{"formula": "tetragonal tantalum trialuminide", "sg": "I4/mmm", "case": "D0_22 structure, biaxial tension in (001) with ε₁₁ = ε₂₂, σ₃₃ = 0 along the plane normal", "xc": "r²SCAN", "initial biaxial modulus [GPa]": 351}